crystal	space group	method	density [g cm⁻³]	cohesive energy of the solid [eV atom⁻¹]
Ca<sub>2</sub>MgH<sub>2</sub>O<sub>2</sub>	I4/mmm	r²SCAN+rVV10	2.55	4.33